| Formula | System | Functional | Remark | net Ru GPC at 300 °C [atoms/nm²] |
|---|---|---|---|---|
| thermal ALD of Ru on Ru(0001) using Ru(TMM)(p-cymene) followed by N2O | doses: 10 Pa for 2 s then 100 Pa for 10 s, with 5 s purges, cymene: p-cymene, tmm: trimethylenemethane | a mean-field microkinetic model on r2SCAN+rVV10//rev-vdW-DF2 (worse than guessing on published processes) | this model missed its lab check; the model has no sink for the precursor's carbon, so any that stays limits growth; self-limited growth, with solid C favoured | 0.21 |